PBEsol gives RbKZn2P2 [P-3m1] a hole conductivity effective mass (directional harmonic mean) of 0.185 m0, a Hill-averaged shear modulus G_H of 28.33 GPa, a modulus of elasticity (Hill average) of 68.87 GPa, an elastic stiffness constant C11 of 117.8 GPa and an elastic stiffness constant C12 of 33.05 GPa.
LDA gives Ti3AgAl4 [P2/m] (remark: doubtful: it includes the strain energy of another functional's geometry) a ΔE_f of -0.32 eV atom⁻¹.
LAK predicts that orthorhombic ordered Ga0.2Al0.8N [Immm] (remark: doubtful: it includes the strain energy of another functional's geometry) has a ΔE_f of -1.12 eV atom⁻¹.
r²SCAN gives the (001) surface of CaPd4P2 [P42/mnm] (7.4 Å film) a surface energy γ of 1.36 J/m².
PBEsol predicts that Cd-site Hf (HfCd) in cubic CdSe [Fm-3m] (substitution level 1/16) has an electronic density of states near the Fermi level (within about 0.4 eV) of 0.141 states/eV per atom.
rVV10 predicts that monoclinic Nb2CSe2 [C2/m] has a volume per atom of 17.9 Å³ per atom.
r²SCAN gives monoclinic La2RhFeSi4 [Pm] an electronic density of states near the Fermi level (within about 0.4 eV) of 0.408 states/eV per atom.
r²SCAN gives trigonal La2Fe3 [P-3m1] an electronic density of states near the Fermi level (within about 0.2 eV) of 0.849 states/eV per atom, a spin polarization ratio near the Fermi energy of -26.42 % and a largest atomic spin magnetic moment of 2.195 μB.
PBEsol gives hexagonal Mn4AlC2As [P-6m2] (remark: doubtful) a ΔE_f of -0.17 eV atom⁻¹.
r²SCAN predicts that neutral interstitial Ga (Ga_i) in tetragonal SrAuZn2Ga [I4mm] (25-atom supercell, referenced to the pure elements) has a formation enthalpy of 1.50 eV.
HSE06 predicts that tetragonal SrAuF4 [I4/mcm] has an electronic density of states near the Fermi level (within about 0.4 eV) of 0.436 states/eV per atom.
HSE06 predicts that orthorhombic Cu4CaCdSi2Te8 [Amm2] has a hole conductivity effective mass (directional harmonic mean) of 0.294 m0 and a ΔE_mix vs. I-42m Cu2CaSiTe4 and I-42m Cu2CdSiTe4 of 9.885 meV atom⁻¹.
HSE06 gives a neutral C interstitial (C_i) in tetragonal MgWRh6 [P4/mmm] (32-atom host supercell) an electronic density of states near the Fermi level (within about 0.4 eV) of 0.460 states/eV per atom.
optB88-vdW predicts that the (001) surface of Pt2Pd8Sn [C2/m] (11.9 Å film) has an E_vac − E_F of 5.01 eV.
r2SCAN+SOC predicts that rhombohedral Au6CuIn3 [R-3] has an electronic density of states near the Fermi level (within about 0.4 eV) of 0.302 states/eV per atom.
r²SCAN predicts that a neutral S antisite on the Si site (SSi) in tetragonal Li2RaSiS4 [I-42m] (32-atom host supercell) has an average outward relaxation of the first-neighbor shell around the defect of 0.146 angstrom and a maximum host-atom displacement Δr_max of 0.152 angstrom.